DFT results

The band of the antisymmetric deformation of CH3 bonded to Si (4 modes per cell) at the reacting site after the step O-H* + SiMe3Cl → O-SiMe2Cl* + CH4 on SiO2 (amorphous, surface OH: 4.1 nm⁻²) (1.5 nm² supercell) was studied in r²SCAN+rVV10 (remark: not checked against measurements; one small patch, and a learned potential made the glass; the product may have lower forms), where its surface-normal component of the infrared intensity per cell equals 6.8 km/mol. Within r²SCAN+rVV10, the etch step F2(g) → F (on a further Si and a further Si) + F (on a further Si), with the surface's Si-Si parted (the first reaction of F2 near the Si-Si back bond of (*Si)SiF3; once the site has reacted with 2 F2; Ge in place of one of the site's Si neighbours) on Si(100)-(2×1), with one F on each dimer atom (1.18 nm² cell) (remark: not checked against measurements) is found to have a pre-reaction adsorption energy, negative for a bound state of -0.16 eV. Within DD-PBE0, amorphous indium zinc oxide (1:5 In:Zn) with one O replaced by N (on the site of a host O formerly bound to Zn (1.94 Å), Zn (1.96 Å), Zn (1.96 Å) and Zn (2.03 Å)) (remark: a learned potential made the glass; not checked against measurements, and a related check on crystals missed; one site in one model) is found to have an O vacancy filling energy relative to ½N2 (q = 0 empty, q = -1 filled, EF at the CBM, negative if exothermic) of 0.23 eV and an O vacancy filling energy relative to ½N2 (q = +2 empty, q = -1 filled, EF at the CBM, negative if exothermic) of -0.73 eV. Within r2SCAN, F-43m SiGe with [Ga_Ge] = 1.5×10²¹ cm⁻³ (6.25% of Ge sites) (ordered alloy, neutral dopants in a periodic supercell, undoped r2SCAN lattice parameters, without SOC) (remark: the same calculation in HSE06 missed its lab check) is found to have a computed shift in bandgap energy from the undoped to the doped crystal (host-like band edges) of -0.072 eV. An ordered monolayer of the alcohol C18H38O (R-OH → RO* + ½ H2, R = octadecyl) on clean molybdenum (110) surface was studied in optB88-vdW on rev-vdW-DF2 geometries (remark: this kind of calculation missed its lab check), where its grafting density σ with minimum energy per molecule (σ = 3.58, 4.09 or 4.77) equals 3.58 molecules/nm². gaseous Nb(OEt)5 was studied in PBE0-D3(BJ), where its electric dipole moment equals 1.21 D, its orbital energy of the HOMO equals -7.56 eV, its computed ΔE_HOMO-LUMO equals 6.63 eV, its zero-point vibrational energy (ZPVE) equals 923.7 kJ mol⁻¹, its S°(298 K) equals 681 J/(mol K) and its harmonic frequency of the mode with the highest IR intensity equals 1165 cm-1. Within RPBE, a perfect crystal of fcc Cu (pulled normal to (111) at 0 K with the lateral lattice held and no shear, in its smallest cell, which allows no slip) (remark: not checked against measurements) is found to have a peak normal stress σ_max in an ab initio tensile test of 18.8 GPa. Within r²SCAN ΔSCF on r²SCAN+rVV10 geometries, a surface Rh atom (bonded to 9 Rh, and to O of the adsorbate; level with the adsorbate-free surface's top heavy atom; one of 2 alike) beside intact adsorbed CF3COOH on bare Rh(111) (coverage 1.01 per nm²) (remark: its lab check passed, but had no case like this) is found to have a Rh 3d5/2 binding energy (referenced to the Fermi level, calibrated to one measured line) of 307.01 eV, a ΔBE(Rh 3d5/2) vs. the substrate peak of -0.21 eV, a Rh 3d5/2 XPS shift due to initial-state effects, measured from the substrate's own peak of -0.28 eV and a final-state relaxation term in BE(Rh 3d5/2) − BE(substrate Rh 3d5/2) of 0.07 eV. Within PBEsol, Ce-substituted HfO2 with the tetragonal P42/nmc structure and an Ce cation fraction of 3.12% (σ = 0, single SQS configuration, Hf31CeO64) (remark: not checked against measurements) is found to have a one third of the trace of the optical dielectric tensor of 5.28. Within HSE06 on r²SCAN geometries, an O atom (neighbours Ga at 1.86 Å (which has 5 O), Ga at 1.88 Å (5 O), Zn at 1.89 Å (4 O); 2.9 Å from the defect) at an O vacancy holding one H (charge -1; as H on metal; the missing O was bonded to 1 In, 2 Ga and 1 Zn; nearest metals Zn at 1.8 Å, Ga at 2.2 Å, Ga at 2.4 Å, In at 2.5 Å and Ga at 2.9 Å) in a-InGaZnO4 (remark: such values missed their lab check; a learned potential made the glass; it may ionize in a larger cell; metals trap two of the electrons, and in HSE06 such forms are almost never as stable as charge +1; includes a lasting rearrangement of the glass) is found to have a ¹⁷O QCC (C_Q) of 4.05 MHz and an asymmetry parameter η of the electric field gradient tensor of 0.31. Within ωB97X-D3(BJ), gaseous Ir(MeCp)⁻ (quartet, anion of: (methylcyclopentadienyl)iridium) is found to have a center-to-ligand d_min(Ir–C) of 2.245 angstrom and a longest center-to-ligand Ir–C distance of 2.264 angstrom. Within r²SCAN with semicore states, a Zn atom (bonded to 4 O at 1.92 to 2.03 Å) in amorphous mixed oxide of indium, gallium and zinc in the atomic proportions 1:1:4 (defect-free, melt-quenched sample 4) (remark: such values missed their lab check; a learned potential made the glass) is found to have a QCC C_Q for Zn-67 of 21.8 MHz.